{"formula": "Ti4PdS8", "sg": "F-43m", "case": "neutral Ti vacancy, 52-atom cell, from the pure elements", "xc": "HSE06", "remark": "doubtful: it includes the strain energy of another functional's geometry", "ΔEf [eV]": 5.9}
{"formula": "Ta4Ru5Zn", "sg": "P4/mmm", "case": "(110) surface plane, 6.7 Å thin film", "xc": "r2SCAN", "remark": "doubtful", "DOS near EF (about ±0.2 eV) [states/eV per atom]": 0.695}
{"formula": "Nb3S4", "sg": "P63/m", "case": "S-site C (4-fold site), 6.25% C doping", "xc": "r²SCAN+SOC", "DOS near EF (about ±0.4 eV) [states/eV per atom]": 0.326}
{"formula": "MnCo5Zn2", "sg": "I4/mmm", "case": "(100) surface, 10.0 Å film", "xc": "HSE06", "remark": "doubtful", "electron work function [eV]": 4.5}